First-principles data

When ordered Zr0.5Ti0.5O2 (100) (Pmn2_1, no. 31) (5.8 Å slab) is calculated with PBEsol, the surface energy is 0.38 J/m².
When PtK2C2 (11-20) (P-3m1, no. 164) (10.2 Å slab) is calculated with LDA (remark: doubtful: it includes the strain energy of another functional's geometry), the surface energy is 0.49 J/m².
We ran PBEsol+D3(BJ) on cubic LiI (110) (6.4 Å slab) and found that its surface energy is 0.49 J/m².
We ran PBE on monoclinic TaBiBa2O6 (010) (6.1 Å slab) and found that its surface energy is 0.48 J/m².
We ran PBEsol on the (10-10) surface of delta′-NbN (P63/mmc) (5.2 Å film) (remark: doubtful: it includes the strain energy of another functional's geometry) and found that its surface energy is 2.62 J/m².
When chalcopyrite ZnSiAs2 (110) (4.0 Å slab) is calculated with PET-OMat-S+D3(BJ) (machine-learned potential), the surface energy is 0.77 J/m².
We ran rev-vdW-DF2 on the (11-20) surface of MnHgSeTe (P3m1) (8.8 Å film) (remark: not the ground state; doubtful: it includes the strain energy of another functional's geometry) and found that its surface energy is 0.33 J/m².
We ran r2SCAN on the (100) surface of RuB2 (Pmmn) (7.1 Å film) and found that its surface energy is 2.73 J/m².
We ran revPBE+D3(BJ) on the (010) surface of LiSbSe2 (P21/m) (11.5 Å film) (remark: doubtful: it includes the strain energy of another functional's geometry) and found that its surface energy is 0.38 J/m².
We ran RPBE on ordered Cd0.5Zn0.5F2 (010) (Cmmm, no. 65) (14.0 Å slab) (remark: doubtful: it includes the strain energy of another functional's geometry) and found that its surface energy is 0.21 J/m².
When the (001) surface of Ba2IrO4 (I4/mmm) (13.1 Å film) is calculated with r2SCAN, the surface energy is 0.48 J/m².
When the (100) surface of Hf4AuZn (C2/m) (11.4 Å film) is calculated with PBEsol, the surface energy is 2.76 J/m².